Simulation summary

crystal, symmetry, system, theory, remark, result
KLiTlSb, R3m, -, rSCAN, -, computed band gap E_g 0.5 eV
Pd2Si, P31m, "Li substituting for Si (site 2 of 2), 1 in 9", DFT-r2SCAN, doubtful, energy of substitution 0.8 eV
Cr5Co, Cmmm, -, DFT (LDA), -, net magnetization 0.0 μB/atom
Ca2LaIn9, P4/mmm, "Mg substituting for Ca, 1 in 4", WC, -, electronic density of states near the Fermi level (within about 0.4 eV) 0.494 states/eV per atom